According to PBEsol+SOC, Co2MnVTa2 (C2/m) has a magnetic moment of 0.23 Bohr magnetons per atom.

According to vdW-DF-C09, Al4CuIr2Mo (P4mm) has a magnetic moment of 0.00 Bohr magnetons per atom.

At the r²SCAN level, Ni4CoMn (Pmm2) (external pressure of 20 GPa) shows a magnetic moment of 1.33 Bohr magnetons per atom.

At the HSE12 level, RuCoAl (Cmcm) shows a magnetic moment of 0.95 Bohr magnetons per atom.